DFT results

When rhombohedral LaCoO3 in R-3c is calculated with HSE06 hybrid DFT, the electronic permittivity is 6.21, the refractive index is 2.49, the birefringence is 0.042, the reflectance below the gap is 0.183 and the electronic polarisability is 8.45 Å³ per formula unit.
When trigonal Zn2TeSe in P3m1 is calculated with HSE06+SOC, the undoped Seebeck coefficient (600 K) is -457 μV/K and the undoped Seebeck coefficient (900 K) is -336 μV/K.
When electrons in SnTeSe4 in C2/m is calculated with HSE06+SOC, the highest power factor over relaxation time (with a coefficient of at least 100 microvolt per K, 300 K) is 8.9 ×10¹⁰ W/(m K² s).
When conduction electrons in triclinic C4H12F2Ga2N2O8P2 in P-1 is calculated with r2SCAN+SOC, the Seebeck coefficient at 600 K (doping 1e+18 per cm³) is -544 μV/K, the Seebeck coefficient at 600 K (doping 1e+19 per cm³) is -348 μV/K, the Seebeck coefficient at 600 K (doping 1e+20 per cm³) is -164 μV/K and the Seebeck coefficient at 600 K (doping 1e+21 per cm³) is -41 μV/K.